crystal  theory  remark  result
amorphous Sb–Te–Se (24 at.% Sb, 39 at.% Te and 37 at.% Se)  r²SCAN+rVV10  a learned potential made the glass; this method failed its lab check; its conductivities tend to be low  κ_AF(600 K) 0.156 W m-1 K-1
amorphous SiAlTiOx (Si:Al:Ti = 64:27:9)  r²SCAN+rVV10  a learned potential made the glass; this method failed its lab check; its conductivities tend to be low  κ_AF(100 K) 0.426 W m-1 K-1; κ_AF(150 K) 0.593 W m-1 K-1; κ_AF(200 K) 0.711 W m-1 K-1; κ_AF(250 K) 0.796 W m-1 K-1; κ_AF(400 K) 0.950 W m-1 K-1; κ_AF(500 K) 1.01 W m-1 K-1
amorphous tantalum yttrium oxide (Y/(Ta+Y) = 0.22)  r²SCAN+rVV10  a learned potential made the glass; this method failed its lab check; its conductivities tend to be low  κ_AF(100 K) 0.400 W m-1 K-1; κ_AF(150 K) 0.542 W m-1 K-1; κ_AF(200 K) 0.645 W m-1 K-1; κ_AF(250 K) 0.719 W m-1 K-1; κ_AF(400 K) 0.842 W m-1 K-1; κ_AF(500 K) 0.881 W m-1 K-1
amorphous Ti-Zr-O (cation ratio Ti:Zr = 80:20)  r²SCAN+rVV10  a learned potential made the glass; this method failed its lab check; its conductivities tend to be low  κ_AF(600 K) 1.38 W m-1 K-1
amorphous Al37Si34La29 oxide  r²SCAN+rVV10  a learned potential made the glass; this method failed its lab check; its conductivities tend to be low  κ_AF(600 K) 0.915 W m-1 K-1
amorphous Sb36Se64  r²SCAN+rVV10  a learned potential made the glass; this method failed its lab check; its conductivities tend to be low  κ_AF(100 K) 0.150 W m-1 K-1; κ_AF(150 K) 0.159 W m-1 K-1; κ_AF(200 K) 0.163 W m-1 K-1; κ_AF(250 K) 0.165 W m-1 K-1; κ_AF(400 K) 0.167 W m-1 K-1; κ_AF(500 K) 0.168 W m-1 K-1
amorphous Y-Si-Al-O-N (cation ratio Y:Si:Al = 37:33:30, N/(N+O) = 0.15)  r²SCAN+rVV10  a learned potential made the glass; this method failed its lab check; its conductivities tend to be low  κ_AF(600 K) 1.06 W m-1 K-1
amorphous HfSiAlOx (Hf:Si:Al = 40:37:23)  r²SCAN+rVV10  a learned potential made the glass; this method failed its lab check; its conductivities tend to be low  κ_AF(100 K) 0.345 W m-1 K-1; κ_AF(150 K) 0.485 W m-1 K-1; κ_AF(200 K) 0.590 W m-1 K-1; κ_AF(250 K) 0.669 W m-1 K-1; κ_AF(400 K) 0.806 W m-1 K-1; κ_AF(500 K) 0.854 W m-1 K-1
amorphous Si77Mg23 oxynitride with 32% N  r²SCAN+rVV10  a learned potential made the glass; this method failed its lab check; its conductivities tend to be low  κ_AF(100 K) 0.467 W m-1 K-1; κ_AF(150 K) 0.700 W m-1 K-1; κ_AF(200 K) 0.870 W m-1 K-1; κ_AF(250 K) 0.993 W m-1 K-1; κ_AF(400 K) 1.21 W m-1 K-1; κ_AF(500 K) 1.29 W m-1 K-1
amorphous Si₀.₆₆₂C₀.₀₈₅N₀.₂₅₄:H (29 at.% H, 2.487 g/cm3)  r²SCAN+rVV10  a learned potential made the glass; this method failed its lab check; its conductivities tend to be low  κ_AF(600 K) 0.907 W m-1 K-1
amorphous tantalum silicon oxide (Si/(Ta+Si) = 0.07)  r²SCAN+rVV10  a learned potential made the glass; this method failed its lab check; its conductivities tend to be low  κ_AF(600 K) 0.736 W m-1 K-1
amorphous TaSiHfOx (Ta:Si:Hf = 64:23:13)  r²SCAN+rVV10  a learned potential made the glass; this method failed its lab check; its conductivities tend to be low  κ_AF(600 K) 0.741 W m-1 K-1